Calculations on an O atom (bonded to 3 In and 1 Zn; 3.55 Å from the defect) at interstitial H (charge -1; as a hydroxyl; nearest metals Zn at 2.6 Å, In at 2.8 Å, In at 2.9 Å, In at 3.1 Å and In at 3.1 Å) in amorphous 5:1:3 indium-gallium-zinc oxide with HSE06 on r2SCAN geometries (remark: such values missed their lab check; a learned potential made the glass; metals trap two of the electrons, and in HSE06 such forms are almost never as stable as charge +1; includes a lasting rearrangement of the glass; the sign means little, as η is near 1) yield a ¹⁷O QCC (C_Q) of 2.72 MHz. With HSE06, we obtain for Si on Ba's site in tetragonal BaTiO3 (space group P4mm) (remark: the perfect host is probably unstable at 0 K) a free-to-bound emission linewidth at 300 K (hole capture in charge state +1) of 0.81 eV. Calculations on an interstitial Ti atom in sphalerite zinc monoselenide with HSE06 (remark: a lower state may be missing; a further charge may be stable; this method missed its lab check) yield a lowest thermodynamically stable charge state of 0.00 e. With CCSD(T)//ωB97X-D3(BJ), we obtain for the gas-phase dissociative electron attachment e⁻ + Si(O)HMe → Si(O)H + CH3⁻ (remark: not checked against measurements) a 0 K thermochemical limit for the reaction of 3.52 eV. With CCSD(T) with measured sublimation enthalpies, we obtain for the reaction RuCl2(CO)3(g) + 1/3 Al(CH3)3(g) → Ru(s) + 1/3 AlCl3(g) + CH3Cl(g) + 3 CO(g) a reaction enthalpy ΔH at T = 298 K of 0.18 eV. Calculations on the Σ61 (954)[-111] symmetric tilt grain boundary in bcc W with LAK + Landauer transport (remark: the same calculation in r2SCAN missed its lab check) yield a Sharvin-corrected specific resistance of 1.34 fΩ m², a mean electron reflection probability of 49.4 % and a Landauer conductance per unit area of 0.3696 ×10¹⁵ S/m². With r2SCAN-D4//ωB97X-D3(BJ), we obtain for La–F bond cleavage on electron attachment to gas-phase LaF giving F⁻ and neutral La (remark: not checked against measurements; includes a large, rough spin-orbit shift; an atom's spin-orbit lowering may be too small) a 0 K thermochemical limit for the reaction of 3.33 eV. With scalar-relativistic LDA, we obtain for a neutral Zn atom interacting with a neutral Ru atom in vacuum (lowest state found, E(AB) − E(A) − E(B)) (remark: not checked against measurements) a pair potential V(r) at r = 0.3 Å of 8336.3 eV, a pair potential V(r) at r = 0.35 Å of 5598.8 eV, a pair potential V(r) at r = 0.4 Å of 3872.4 eV, a pair potential V(r) at r = 0.45 Å of 2775.3 eV, a pair potential V(r) at r = 0.5 Å of 2036.5 eV and a pair potential V(r) at r = 0.6 Å of 1063.2 eV. Calculations on the C-H pair (C_Al–H_i) in α-aluminum(III) oxide (charge 0, C3 symmetry, local vibrational mode: the highest of 4, mainly a stretch of C-H) with r2SCAN yield a kinetic energy distribution (KED) fraction for the H atom in the defect of 0.93, a kinetic energy distribution (KED) fraction for the C atom in the defect of 0.07 and an inclination to the c axis of the motion of the hydrogen atom in the defect of 0 °. With DD-r2SCAN, we obtain for the N-H pair (N_O–H_i) in monoclinic zirconium(IV) oxide (space group P2_1/c) (lowest-energy structure taken separately for each charge) (remark: not checked against measurements) a lowest principal value of the force dipole tensor at defect charge q = 0 (positive when it dilates the crystal) of -1.5 eV, an intermediate principal elastic dipole component, charge 0 (sign convention: positive = expansive) of 2.0 eV and a maximum eigenvalue of the elastic dipole tensor Pij for q = 0 (positive = expansive) of 6.5 eV. With transition-state theory on rev-vdW-DF2//r2SCAN+rVV10, we obtain for Mo(CO)6 adsorbed on a full inhibitor layer of methanesulfonic acid (bound by MeSO3H + OH* → CH3SO3* + H2O; 3.4 per nm²), less one molecule per cell, on amorphous SiO2 film surface with an areal OH density of 4.1/nm² (simulation cell cross-section 1.45 nm²) (remark: not checked against measurements; one patch of a glass that a learned potential made; the slab has a lower form; with estimated vibrations) an Arrhenius activation energy for molecular desorption (250 °C) of 0.68 eV, a log10 k_des (k_des in s⁻¹) for desorption of the intact molecule at 150 °C of 8.3, a log10 k_des (k_des in s⁻¹) for desorption of the intact molecule at 250 °C of 9.9 and a log10 k_des (k_des in s⁻¹) for desorption of the intact molecule at 350 °C of 10.9. With HSE06 (relaxed in HSE06), we obtain for a substitutional nitrogen impurity (N_O) in amorphous In-Ga-Zn-O of composition In:Ga:Zn = 3:1:1 (oxygen site, original nearest neighbors: Ga 1.83 Å, In 2.07 Å, In 2.20 Å) (remark: a learned potential made the glass; not checked against measurements, and a related check on crystals missed; one site in one model) an effective correlation energy U_eff of 0.43 eV.